DFT results

| Compound | System | Method | Remark | Result |
|---|---|---|---|---|
| oxygen vacancy near the a-La₂O₃/a-SiO₂ interface | 0.5 Å into the amorphous La2O3 from interface 1, total charge 0, reaction: the O vacancy + H2 → 2 H on its cations | HSE06 + transition-state theory with a kT/h prefactor | one path at one site in one model; not checked against measurements | base-10 logarithm of the reverse rate constant (s⁻¹) including zero-point energy at 125 °C 0.5; base-10 logarithm of the reverse rate constant (s⁻¹) including zero-point energy at 400 °C 5.8 |
| bare amorphous InGaZnO4 | surface O atom (bonded to Ga, and to Mo of the adsorbate; 0.2 Å below the adsorbate-free surface's top heavy atom) beside intact adsorbed MoF6, coverage 0.86 per nm² | r²SCAN on r²SCAN+rVV10 geometries | one small patch, and a learned potential made the glass; partly dissociated, with a bond stretched by over 18%; a bond of the surface opens; less sure, as electrons probably drifted into a level that the hole pulls down | Bader charge on core-ionised O, counting the hole's positive charge -0.63 e |
| dried a-SiO₂ slab with a free OH coverage of 1.4 nm⁻² and strained Si exposed at the surface | C atom (bonded to H and 2 C; one of 5 alike) of intact adsorbed benzaldehyde, at a coverage of 0.69/nm² | PBEsol ΔSCF on r²SCAN+rVV10 geometries | its lab check passed, but had no case like this; one small patch, and a learned potential made the glass; the surface is metastable, as it has a lower form; at best metastable, as a reacted form is lower; less sure, as electrons probably drifted into a level that the hole pulls down | C 1s XPS binding energy referred to the vacuum level of the surface before adsorption and calibrated to a single measured peak 291.21 eV |
| Zn-Si co-doped wurtzite AlN with 8.33% Zn and 8.33% Si on the cation sites | (0001) film, biaxial strain ε = +2%, one Al₄₀Zn₄Si₄N₄₈ quasirandom cell, lowest-lying unconstrained +P to −P path found, 48 f.u. | r²SCAN | not checked against measurements | activation barrier for ferroelectric switching 78.8 meV per formula unit |
| interfacial C in the Cu(111)/N-TiN(111) coincidence interface (N-terminated TiN) | one solute atom per 0.66 nm², with TiN strained -2.4% and -2.4% to fit a 4:3 surface-cell match at 30° rotation | RPBE | not checked against measurements; an idealized interface, with no sites tried inside the TiN | solute binding energy at the most stable site relative to an interstitial site in bulk Cu, negative if bound -0.26 eV |
| single I-for-Zr substitution 4.3 Å under the terminating Si plane of ZrSi₂(021) | axes c < a < b, I relaxes off the site | RPBE on rescaled rev-vdW-DF2 geometries | the same calculation in rev-vdW-DF2 missed its lab check on pure metals; reference state: a host atom moved far off its site | solute segregation energy (zero at the corresponding site 4.6 Å deep, negative where this site is more stable) 0.72 eV |
| pristine Ru(0001) | Cl atom (bonded to 3 Ru of the surface) of reacted SiHCl3 (split into Cl2Si (on Ru), H (on Ru) and Cl (on Ru)), at a coverage of 0.99/nm² | r²SCAN ΔSCF on r²SCAN+rVV10 geometries | its lab check passed, but had no case like this; other products may be lower | Fermi-referenced Cl 2p3/2 XPS binding energy calibrated to a single measured peak 198.79 eV |
| unsupported (101) nanosheet comprising 5 cationic layers of t-HfO₂ (P42/nmc) | indices based on a 3.6 × 3.6 × 5.2 Å unit cell, F substituted for 4 O per 45 Å² on each face, 2 F per O removed | r²SCAN+rVV10 | not checked against measurements; it may have no barrier to the lower form; only metastable | cation layer 1 effective coordination number (layers numbered from the surface, mean of top and bottom) 6.5; cation layer 2 effective coordination number (layers numbered from the surface, mean of top and bottom) 6.0; cation layer 3 effective coordination number (layers numbered from the surface, mean of top and bottom) 6.5 |